Simulation summary

crystal & case & method & remark & result \\
\hline
gas-phase dissociative ionization e⁻ + MeCH=NH → CH3CHN⁺ (rearranged) + H + 2 e⁻ & parent molecule: ethanimine & B2GP-PLYP-D3(BJ)//ωB97X-D3(BJ) & this method's mean absolute error is over its lab check's limit & Eth (thermochemical, 0 K) 10.11 eV \\
amorphous InGaZnO4 with a low mass density of 5.53 g cm⁻³ & O atom (bonded to 1 In, 1 Ga and 1 Zn; 2.51 Å from the defect) at an O vacancy holding one H (charge -1; as H on metal; the missing O was bonded to 1 Ga and 2 Zn; nearest metals Zn at 1.8 Å, Zn at 2.5 Å, Ga at 2.7 Å, Zn at 3.4 Å and Ga at 3.8 Å) & HSE06 on r2SCAN geometries & such values missed their lab check; a learned potential made the glass; metals trap two of the electrons, and in HSE06 such forms are almost never as stable as charge +1 & nuclear quadrupole coupling constant C_Q of ¹⁷O 5.71 MHz \\